{"compound": "AgCuCdPbSe4", "space_group": "I-4", "method": "PET-OMat-S (machine-learned potential)", "VRH shear modulus G [GPa]": 13.95, "VRH Young's modulus [GPa]": 37.97, "second-order elastic constant C11 [GPa]": 57.02, "second-order elastic constant C12 [GPa]": 41.60, "second-order elastic constant C13 [GPa]": 39.50, "second-order elastic constant C33 [GPa]": 54.44}
{"compound": "Pt2Pd3", "space_group": "I4/mmm", "method": "HSE06", "remark": "without LO-TO splitting", "highest phonon wavenumber at q = 0 (without LO–TO splitting) [cm⁻¹]": 202}